Calculated properties

According to transition-state theory on HSE06-D3(BJ)//r2SCAN+rVV10, the reaction [CH3O3S]* + HfCp(NMe2)3 → NMe2* + [CH3O3S]Hf(C5H5)(NMe2)2* (HfCp(NMe2)3 = (cyclopentadienyl)tris(dimethylamido)hafnium) at a full inhibitor layer of methanesulfonic acid (bound by MeSO3H + OH* → CH3SO3* + H2O; 4.2 per nm²), less one molecule per cell, on amorphous HfO2 with 6.7 OH/nm² (cell footprint 1.19 nm², gas pressure set to 10 Pa) (remark: not checked against measurements; from a constrained structure, not a true saddle; one patch of a glass that a learned potential made; the product can fall back, so it assumes a further step that takes 1 s; the reference layer relaxed to a lower form; with estimated vibrations) has a lg(r_net / s⁻¹) per site, competing pathways excluded, T = 150 °C of -17.1, a lg(r_net / s⁻¹) per site, competing pathways excluded, T = 250 °C of -15.4 and a lg(r_net / s⁻¹) per site, competing pathways excluded, T = 350 °C of -15.9.
According to rev-vdW-DF2 with spin-orbit coupling, parallel-stacked bilayer BN (Ab Bc registry) (under a normal load of 2 GPa, stacking sequence read from the bottom, uppercase = anion) (remark: not checked against measurements) has an Ev(K) vs. top-surface vacuum level of -5.868 eV, a VBM weight on layer 1 from the bottom of 100 %, a VBM weight on layer 2 from the bottom of 0.00 %, a conduction band minimum at M relative to the top vacuum level of -1.472 eV, a layer 1 character of the conduction-band minimum (bottom layer = 1) of 34 % and a layer 2 character of the conduction-band minimum (bottom layer = 1) of 66 %.
According to DD-PBE0, Cl on O's site in amorphous InGaZnO4 (at an O site originally bonded to Ga at 1.83 Å, In at 2.11 Å, In at 2.18 Å, In at 2.27 Å, Fermi level at the conduction band minimum, against ½Cl2 and ½O2) (remark: a learned potential made the glass; not checked against measurements; one site in one model; the ion has left its site, so it's more like an interstitial near a neutral vacancy; includes a lasting rearrangement of the glass) has a formation energy in charge state -1 of 2.11 eV.
According to DFT (r2SCAN), the asymmetric 61.9° grain boundary (1 -5 5)/(-7 -1 1) (Σ17) in fluorite NiSi2 has a ΔV/A of 0.20 Å, a minimum Si–Si separation of 2.37 Å, a shortest Si-Ni contact of 2.26 Å and a minimum Ni–Ni separation of 2.55 Å.
According to transition-state theory on HSE06-D3(BJ)//r2SCAN+rVV10 with a ωB97M-V cluster correction, the etch step (*O)2Si(CH3)2 + HF(g) + H2O(g) → (*O)SiF(CH3)2 + *OH + H2O(g) (HF breaking the Si-O back bond, with H2O as the proton's relay) on a-SiO2 with a surface Si-CH3 concentration of 4.1 × 10¹⁴ cm⁻² (at the silicon atom that originally has 1.64 and 1.65 Å Si-O bonds and 1.84 and 1.85 Å Si-C bonds, losing the 1.65 Å bond, 1.45 nm² per cell) (remark: r2SCAN+rVV10 missed its lab check on barriers; a lower adsorbed state, with the proton already passed, may exist; may include the release of crowding strain; one patch of a glass that a learned potential made; one site of one small amorphous model) has a decadic logarithm of the barrier-crossing rate constant in s⁻¹ from the adsorbed state at 25 °C of -11.9, a decadic logarithm of the barrier-crossing rate constant in s⁻¹ from the adsorbed state at 250 °C of -2.3 and a decadic logarithm of the barrier-crossing rate constant in s⁻¹ from the adsorbed state at 600 °C of 2.8.
According to harmonic transition-state theory on RPBE//rev-vdW-DF2, the surface reaction CC(O)CHC(CF2)O_ads → CHC(CF2)O_ads + CCO_ads over Cu(111) (remark: a lower path, on which other bonds change too, may exist) has a log10(kf/s⁻¹) at 200 °C of 4.9, a log10(kf/s⁻¹) at 300 °C of 6.4, a log10(kf/s⁻¹) at 400 °C of 7.5 and a common logarithm of the rate constant of the back reaction in s⁻¹ per site, at 300 °C and unit coverages of 0.0.
According to r2SCAN+rVV10, tricarbonyl(trimethylenemethane)ruthenium adsorbed on a full inhibitor layer of aniline (bound by aniline → C6H6N* + ½ H2; 1.9 per nm²), less one molecule per cell, on bare Ru(0001) (1.57 nm² cell) (remark: not checked against measurements) has an energy change on adsorption of the intact molecule (negative if bound) of -4.01 eV.
According to r2SCAN + Boltzmann transport with a constant mean free path, LuPdIn in P-62m (at the r2SCAN equilibrium geometry) (remark: this method missed its lab check; the mean Hall coefficient's sign depends on the scattering that is assumed; the bands' parts of the mean Hall coefficient nearly cancel, so unequal scattering could change even its sign; so anisotropic that a polycrystal's value can lie far from the mean) has an ordinary RH at 295 K (H ∥ a, low-field limit, negative if electron-like) of 0.846 ×10⁻¹⁰ m³/C, a 295 K low-field ordinary Hall coefficient (B along c, electrons negative, holes positive) of -3.60 ×10⁻¹⁰ m³/C and a directional mean of the ordinary Hall coefficient for ωcτ ≪ 1 at 295 K (RH < 0 for electrons) of -0.636 ×10⁻¹⁰ m³/C.
According to DFT (r2SCAN), F on O's site in alpha-quartz GeO2 in P3121 (charge +1) (remark: such values missed their lab check) has an O 1s ΔBE (initial state, defective minus perfect crystal, 2-atom average at 3.1 Å from the defect center) of 0.57 eV, a defect-induced change in the 1s binding energy of one oxygen atom 3.3 Å from the center of the defect (initial-state model, relative to the perfect crystal) of 0.61 eV, a defect-induced change in the 2p binding energy of one germanium atom 3.5 Å from the center of the defect (initial-state model, relative to the perfect crystal) of 0.69 eV, an O 1s ΔBE (initial state, defective minus perfect crystal, 2-atom average at 3.6 Å from the defect center) of 0.48 eV and a defect-induced change in the 2p binding energy of one germanium atom 3.6 Å from the center of the defect (initial-state model, relative to the perfect crystal) of 0.51 eV.
At the G0W0 from r2SCAN + r2SCAN relaxation energies level, a Si atom occupying an O lattice site (Si_O) in monoclinic zirconium oxide (Wyckoff position 4e, coordinated by 3 Zr and 1 O at an average distance of 2.21 Å) (remark: the host's gap may be too narrow; not converged with the cell's size; not checked against measurements) shows a (0/+2) level relative to the valence band maximum of 4.30 eV.
According to PBE0-D3(BJ) on r2SCAN+rVV10 geometries, the reaction Si-CH3 + CH3OH → Si-OCH3 + CH4 of one molecule with one Si-CH3 bond in organosilicate glass (SiCOH) with CH3/Si = 2/3 (Si27C18O45H54 model) (one site picked for a low-lying TS, d(Si–C) = 1.83 Å, attacked Si bound to 3 O + 1 C, leaving C to 3 H + 1 Si, ∠Si–C–X = 111°, 111°, 111°) (remark: not checked against measurements; the glass is a bond-switching model) has an encounter complex energy relative to the infinitely separated molecule and glass of -0.50 eV.
According to r2SCAN+rVV10, the band of the twist of CH2 bonded to C and N (mixed with the rock of CH3 bonded to C; the lower in wavenumber of 2 such; one mode per cell) at the reacting site after the step O-H* + Hf(NEtMe)4 → O-Hf(NEtMe)3* + HNEtMe on Si(100)-(2×1):H,OH (one of each per dimer, OH at the same end of every dimer in a row) (1.2 nm² surface cell) (remark: the product may have lower forms) has a proportion of the band due to the named motion of 74 %.
According to harmonic transition-state theory on r2SCAN+rVV10//rev-vdW-DF2, loss of one H atom from adsorbed CH3CH2CH2CH to the surface, forming CH3CH2CH2C* and H*, on Al-terminated RuAl(100) (remark: the same calculation in rev-vdW-DF2 missed its lab check on barriers) has a log10(kf/s⁻¹) at 200 °C of -0.5, a log10(kf/s⁻¹) at 300 °C of 1.9, a log10(kf/s⁻¹) at 400 °C of 3.5 and a common logarithm of the rate constant of the back reaction in s⁻¹ per site, at 300 °C and unit coverages of 7.8.
At the r2SCAN+rVV10 level, rutile-type TiO2 with 2 Te substituted for Ti per 8 formula units (one special quasirandom structure, stress-free, monoclinic Cm, axes of the ideal rutile cell ordered a ≤ b) (remark: not checked against measurements; the cell is polar, so this may be a frozen ferroelectric's response; undoped rutile TiO2 comes out much too soft; includes local shifts around the defects) shows an ionic contribution to the polarization based on formal charges of 23.1 μC/cm².
At the PBEsol (partly with r2SCAN force constants) + T-matrix and Boltzmann transport level, a substitutional Se dopant (Se_Ge) in germanium (1e20 neutral defects per cm³ at 300 K, in the relaxation time approximation) (remark: the same calculation in r2SCAN missed its lab check; rough, as its electronic state depends on the k-points; the host's gap nearly or wholly closes in this functional; the force constants are rough) shows a cut-off frequency below which phonon modes account for 50% of the lattice heat conduction of 0.99 THz and a phonon MFP Λ at κ_cum/κL = 50% of 600 nm.
According to RPBE, Mo self-diffusion along the Σ13 (510)[001] symmetric tilt grain boundary in bcc Mo (remark: the same calculation in r2SCAN missed its lab check; may depend on the cell's width) has a diffusion activation energy along [1-50], including any defect formation of 3.46 eV and an activation energy in the easiest direction minus the bulk value of -2.15 eV.
According to scalar-relativistic r2SCAN, an isolated pair of neutral Kr and Ru atoms (lowest electronic state found, spin-unrestricted) has a net unpaired electron count at an internuclear distance of 1.5 Å of 2, a net unpaired electron count at an internuclear distance of 1.6 Å of 2, a net unpaired electron count at an internuclear distance of 1.8 Å of 2, a net unpaired electron count at an internuclear distance of 2 Å of 2, a net unpaired electron count at an internuclear distance of 2.2 Å of 2 and a net unpaired electron count at an internuclear distance of 2.4 Å of 4.
According to DFT (LDA), Ce-doped tetragonal Hf0.5Zr0.5O2 (P42/nmc) with 9.38% of the cation sites substituted (σ = 0, single SQS configuration, Zr15Hf14Ce3O64) (remark: the same calculation in r2SCAN+rVV10 missed its lab check) has an energy difference from the polar Pca2_1 phase, E − E(Pca2_1) of 11.0 meV per formula unit.
According to r2SCAN+rVV10, BuOH adsorbed on bare α-MoO3(010) (coverage 0.77 per nm², intact) has a ΔE_ads (negative means binding) of -0.54 eV.
According to transition-state theory on r2SCAN+rVV10, the reaction O-H* + MoO2(acac)2 → O-MoO2(acac)* + Hacac (MoO2(acac)2 = bis(acetylacetonato)dioxomolybdenum) on (0001) surface of β-Si3N4 with 6.0 OH and 6.0 NH groups per square nanometre (cell footprint 1.50 nm², gas pressure set to 10 Pa) (remark: not checked against measurements; the slab has a lower form) has an activation energy from the local Arrhenius slope for gaseous product desorption at 250 °C of 0.52 eV, a lg(A/s⁻¹), desorption of the gaseous product, T = 250 °C of 17.5 and a log10 of the first-order rate constant for desorption of the gaseous product in s⁻¹ at 250 °C of 12.5.
At the BEEF-vdW on rescaled rev-vdW-DF2 geometries level, Ag in place of one Ti atom 1.0 Å below the Si-terminated C54-TiSi2(111) surface (axes a < b < c) (remark: the same calculation in rev-vdW-DF2 missed its lab check on pure metals; the clean surface is partly reconstructed) shows a substitution energy of Ag for Ti relative to bulk Ag and bulk Ti of 2.40 eV and a segregation energy relative to the equivalent site 4.7 Å below the surface (negative if this site is favored) of -1.21 eV.
At the DFT (r2SCAN) level, an O vacancy with added H and F near the interface of amorphous Al2O3 on amorphous InGaZn4O7 (distance from interface 1 into the amorphous Al2O3: 0.2 Å) (remark: one site in one model; one charge is only metastable; the same calculation in HSE06 missed its lab check) shows a (+2/+1) charge transition level above the a-InGaZn4O7 VBM of 3.54 eV and a (+2/0) charge transition level above the a-InGaZn4O7 VBM of 1.86 eV.
At the LAK on r2SCAN geometries level, InAs (F-43m) with a substitutional tin concentration of 1.1×10²¹ cm⁻³ (6.25% of the indium sublattice) (periodically repeated neutral impurity, at the pure host's r2SCAN+rVV10 lattice constants, SOC not included) (remark: the same calculation in HSE06 missed its lab check; the mass is rough, as the band is strongly mixed; the sampled k-points may miss some valleys) shows a m*e,opt of 0.279 m_e and an unscreened plasma energy ħω_p of 2.34 eV.
At the DFT (r2SCAN) level, the hcp Ru(0001) / 7 atomic planes of Ta-terminated rock-salt TaN(111) / 3 atomic planes of hcp Ru(0001) / fcc Cu(111) junction (listed from the bottom up, matched at 12:9:12:13 surface cells, strained by up to 1.4%, each crystal's close-packed rows turned from the last one's by 30° then 30° then 16°) (remark: an idealized interface; a lower structure may exist) shows an interlayer spacing between the lower Ru and the TaN of 2.23 Å, a min. Ru-N interatomic distance, Ru/TaN (bottom interface) of 3.68 Å and a min. Ru-Ta interatomic distance, Ru/TaN (bottom interface) of 2.46 Å.